At the HSE06 level, Zr₃TaCN₃ [No. 38] (remark: doubtful: the k-mesh, or the interpolation on it, may be too coarse) shows a DOS within ~0.2 eV of E_F of 0.236 states/eV per atom. At the HISS level, RuPtCuAl [No. 216] shows a DOS within ~0.2 eV of E_F of 0.448 states/eV per atom, a mean magnitude of the group velocity on the Fermi surface of 7.699 10⁵ m/s, a shear modulus (VRH average) of 111.5 GPa, a Hill-averaged Young's modulus of 287.1 GPa, a C11 of 333.8 GPa and a C12 of 170.9 GPa. According to rev-vdW-DF2, IrPdCuGa [No. 216] ((001)-plane biaxial strain: -1%) has a DOS within ~0.2 eV of E_F of 0.337 states/eV per atom, a mean magnitude of the group velocity on the Fermi surface of 5.815 10⁵ m/s, a strain energy of 1.311 meV/atom and an average of the two in-plane principal stresses (tension taken as positive) of -1.479 GPa. According to PBEsol, ZrHfN2 [P-6m2] (on the lattice of ZrMoN2) has a DOS within ~0.2 eV of E_F of 0.307 states/eV per atom and a mean magnitude of the group velocity on the Fermi surface of 5.191 10⁵ m/s.